DFT results

MgTiPtCu (space group F-43m, no. 216)
functional: r²SCAN
DOS at EF: 0.73 per eV per atom

Co2Ni8Ge (space group C2/m)
functional: r²SCAN
DOS at EF: 0.93 per eV per atom

Rb2Co2NpS4 (space group C2/m)
functional: r²SCAN
DOS at EF: 0.22 per eV per atom

Sc4Ta2Al3C3 (space group C2/c)
functional: r²SCAN
DOS at EF: 0.46 per eV per atom

La10As3Se7 (space group C2/m, no. 12)
functional: r²SCAN+rVV10
DOS at EF: 0.46 per eV per atom

Sc3MoC3 (space group Cmcm)
functional: r²SCAN
DOS at EF: 0.53 per eV per atom

CuCo4S8 (space group F-43m, no. 216)
functional: r²SCAN
DOS at EF: 0.66 per eV per atom

Ti3Ni (space group Cmcm)
functional: r²SCAN
DOS at EF: 0.82 per eV per atom

Y5ScIr6 (space group Cmmm)
functional: r²SCAN
DOS at EF: 0.30 per eV per atom

Ba8Pd5Ag (space group I-4, no. 82)
functional: r²SCAN
DOS at EF: 0.66 per eV per atom

LiMnH3 (space group Pmmn)
functional: r²SCAN
DOS at EF: 0.15 per eV per atom

Ra2Ag5AmS6 (space group C2/m)
functional: r²SCAN
DOS at EF: 0.15 per eV per atom

Sc2Cr4Ni3C3 (space group C2/c, no. 15)
functional: r²SCAN
DOS at EF: 0.63 per eV per atom

Zr6Ti4Al3Sb3 (space group P-62m, no. 189)
functional: r²SCAN
DOS at EF: 0.52 per eV per atom

TlAgMn2Br8 (space group P-3, no. 147)
functional: r²SCAN+U+rVV10
DOS at EF: 0.17 per eV per atom

Cs3Ac2PaTe6 (space group C2/m, no. 12)
functional: r²SCAN+rVV10
DOS at EF: 0.50 per eV per atom

Mn6Ga5 (space group C2/m)
functional: r²SCAN
DOS at EF: 0.53 per eV per atom

Rh2PdIn4 (space group I4/mmm)
functional: r²SCAN
DOS at EF: 0.40 per eV per atom

Ba2In3Al5 (space group P-4m2, no. 115)
functional: r²SCAN
DOS at EF: 0.22 per eV per atom

Mg4Cu3 (space group P6/mmm, no. 191)
functional: r²SCAN
DOS at EF: 0.34 per eV per atom

Ca5AgGa2 (space group I4/mcm, no. 140)
functional: r²SCAN
DOS at EF: 0.70 per eV per atom

Ca2AuZn (space group Amm2, no. 38)
functional: r²SCAN
DOS at EF: 0.63 per eV per atom

Ba6GaSi2 (space group Immm, no. 71)
functional: r²SCAN
DOS at EF: 0.26 per eV per atom

ZrFe2Si2 (space group I4/mmm, no. 139)
functional: r²SCAN
DOS at EF: 0.26 per eV per atom